Calculated properties

| Compound | Symmetry | System | Method | Volume [Å³ per atom] |
|---|---|---|---|---|
| Al3Ga3InP7 | #160 | - | GFN1-xTB (tight binding) | 22.4 |
| IrRuO4 | #65 | +2% uniaxial strain along [010] | rSCAN | 10.7 |
| PdPt7 | #225 | at 6 GPa | DFT-r2SCAN | 14.9 |
| CoPt4Ni3Si4 | Pm | - | DFT-PBEsol | 12.5 |